We ran DFT-r2SCAN on SrGaGe (No. 194) and found that its crystallographic density D$_{x}$ is 5.11 g/cm3, its energy relative to competing phases is -11 meV/atom, its cohesive energy (E$_{coh}$) is 3.47 eV/atom and its DOS at the Fermi level is 0.33 per eV per atom. When beta-HfB$_{2}$O$_{5}$ is calculated with DFT-r2SCAN, the crystallographic density D$_{x}$ is 6.85 g/cm3, the energy relative to competing phases is -24 meV/atom and the cohesive energy (E$_{coh}$) is 7.16 eV/atom.